gaseous InI3 (name: indium triiodide) was studied in ωB97M-V//ωB97X-D3(BJ) (remark: not checked against measurements; probably a little low, as the bonds to iodine come out too short), where its vertical electron affinity (VEA) equals 1.19 eV and its anion vertical detachment energy equals 3.15 eV. B2_ad → 2 B_ad on Mo(110) was studied in r2SCAN+rVV10//rev-vdW-DF2 (remark: not checked against measurements), where its ΔE of reaction with adsorbates at infinite separation equals 0.21 eV. peracetic acid oxidation of the Ge–Ge bond of the Ge model cluster GeF$_3$–GeH$_3$ in water (3 further explicit waters, etchant at 1 mol/L, an alternative to the lowest path found, multistep oxidation) was studied in r2SCAN-D4/SMD//B3LYP-D4 (remark: this method missed its lab check; ωB97M-V's barriers for Ge and SiGe are far above those from measured etch rates), where its overall free-energy barrier ΔG‡ (25 °C, largest climb from the reactants or any earlier minimum) equals 37.9 kJ mol⁻¹. Within optB88-vdW//rev-vdW-DF2, the reaction Ru(acac)* → Ru* + acac* on Ru(0001) (acac: acetylacetonate) (remark: the same calculation in rev-vdW-DF2 missed its lab check) is found to have an activation energy from the adsorbed reactant of 0.67 eV. the reaction Al(N(CH3)2)(C2H5)2* → Al(N(CH3)2)(C2H5)* + C2H5* on Al-terminated Al3Ti(110) was studied in optB88-vdW//rev-vdW-DF2 (remark: the same calculation in rev-vdW-DF2 missed its lab check; the saddle is mainly another motion than the bond's breaking), where its activation energy from the adsorbed reactant equals 0.21 eV and its E$_{TS}$ relative to the gas-phase reactant equals -1.69 eV. A defect pair of hafnium replacing aluminum and the hydrogen interstitial (Hf$_{Al}$–H$_{i}$) in corundum (alumina) (charge -1, C1 but nearly C3 symmetry, local vibrational mode: the highest of 3, mainly a stretch of Hf-H) was studied in r²SCAN, where its harmonic frequency shift on replacing the defect's hydrogen with deuterium equals -683.4 cm⁻¹ and its ν(H)/ν(D) (harmonic, H → D at the defect) equals 1.406. an isolated pair of neutral Rh atoms (lowest electronic state found, spin-unrestricted) was studied in scalar-relativistic r2SCAN, where its net number of unpaired electrons at 0.9 Å equals 2, its net number of unpaired electrons at 1 Å equals 2, its net number of unpaired electrons at 1.1 Å equals 2, its net number of unpaired electrons at 1.2 Å equals 2, its net number of unpaired electrons at 1.3 Å equals 2 and its net number of unpaired electrons at 1.4 Å equals 2. ZrAl in Cmcm (0.2 at.% excess Zr) was studied in r2SCAN + dilute-defect thermodynamics (remark: this method missed its lab check on diffusion in compounds), where its effective diffusion activation energy along [100] at 300 °C, Al vacancy mechanism, sum of formation and migration energies equals 3.68 eV, its effective diffusion activation energy along [100] at 300 °C, Zr vacancy mechanism, sum of formation and migration energies equals 5.34 eV, its Arrhenius activation energy of D$_a$ for the Al antisite-vacancy pair at 300 °C, including defect formation and migration equals 7.87 eV, its Arrhenius activation energy of D$_a$ for the Zr antisite-vacancy pair at 300 °C, including defect formation and migration equals 2.98 eV, its effective diffusion activation energy E$_a$ at 300 °C, Al self-interstitial mechanism, a direction, sum of formation and migration energies equals 3.89 eV and its effective diffusion activation energy E$_a$ at 300 °C, Zr self-interstitial mechanism, a direction, sum of formation and migration energies equals 4.16 eV.